Computed values

[r2SCAN+rVV10] MnLi₂Cl₄ [C2/m, #12]: energy above competing phases = 27 meV/atom